Within vdW-DF, LiCaAlF6 [P-31m, trigonal] is found to have an energy per atom referenced to the P-31c atomic arrangement of 324.3 meV/atom.